- monoclinic Ge₂PtSe₅S [#8]: DFT (LDA) (remark: doubtful: it includes the strain energy of another functional's geometry) mixing energy relative to Ge₂PtS₆ and Ge₂PtSe₆ in the C2/m structure 8.073 meV/atom